{"formula": "MgO (magnesium oxide)", "sg": "#225", "case": "Pt at the Mg position (PtMg), charge -1, spin 1/2, about D4h symmetry, nucleus: Pt with 6 O at 2.24 to 2.45 Å, part of the defect and with the most spin", "xc": "hybrid DFT (HSE06)", "remark": "transition-metal guests' couplings missed their lab check; much of the isotropic part may be the PAW potential's error; the orbital term is left out, and may be large", "¹⁹⁵Pt isotropic hyperfine constant [MHz]": -2606}
{"formula": "wurtzite GaN", "case": "Pt at the Ga position (PtGa), charge +1, spin 1, about Cs symmetry, nucleus: Pt with 4 N at 1.99 to 2.11 Å, part of the defect and with the most spin", "xc": "PBEsol on HSE06 geometries", "remark": "transition-metal guests' couplings missed their lab check; the ground state is unsure; much of the isotropic part may be the PAW potential's error; the orbital term is left out, and may be large", "¹⁹⁵Pt isotropic hyperfine constant [MHz]": -570}
{"formula": "cubic GaAs", "case": "Pt at the Ga position (PtGa), charge 0, spin 3/2, about Td symmetry, nucleus: Pt with 4 As at 2.44 Å, part of the defect and with the most spin", "xc": "PBEsol on HSE06 geometries", "remark": "transition-metal guests' couplings missed their lab check; the ground state is unsure; much of the isotropic part may be the PAW potential's error; the orbital term is left out, and may be large", "¹⁹⁵Pt isotropic hyperfine constant [MHz]": -205}